Simulation summary

amorphous InGaZnO$_4$ (a-InGaZnO$_4$), H atom (of a hydroxyl; nearest O at 0.988 and 1.72 Å; its O has Zn at 2.07 Å (which has 5 O), Zn at 2.09 Å (5 O), In at 2.26 Å (7 O)) at interstitial H (charge +1; as a hydroxyl; nearest metals Zn at 2.2 Å, Zn at 2.4 Å, Zn at 2.7 Å, In at 2.7 Å and In at 2.9 Å) by LAK on r²SCAN geometries (remark: such values missed their lab check, which had only other elements; a learned potential made the glass) => ²H NMR quadrupolar coupling parameter C_Q 0.221 MHz, electric field gradient asymmetry parameter 0.04